Simulation summary

Q: What does r²SCAN+rVV10 give for C12H8Cl2N2O5 (P-1, No. 2)?
A: The conduction-band density-of-states effective mass is 18 m_0, the effective DOS Nc (T = 300 K) is 1.9e+21 per cm³, the CB1–CB2 separation is 0.16 eV, the hole eff. mass is 3.7 m_0, the density of states effective mass of holes is 6.1 m_0 and the VB effective density of states at 300 K is 3.8e+20 per cm³.